When the point defect Ag_Si in Si-I (charge 0, spin 1/2, about Cs symmetry, nucleus: Si with 3 Si at 2.32 to 2.35 Å and 1 Ag at 2.48 Å, 3.97 Å from the atom with the most spin) is calculated with HSE06 (remark: not the lowest state that a search found; not HSE06's ground state; may be spin-contaminated; sensitive to the k-mesh; rough, as it's sensitive to the k-mesh; the isotropic part lacks core polarization), the ²⁹Si isotropic hf coupling (A_xx + A_yy + A_zz)/3 is 143 MHz and the anisotropic HF interaction constant b for ²⁹Si (defined by A∥ = a + 2b) is 39.4 MHz.